monoclinic Ba2Zn3Al (Cm)
functional: r²SCAN
density of states N(E) averaged over approximately E_F ± 0.2 eV: 0.642 states/eV per atom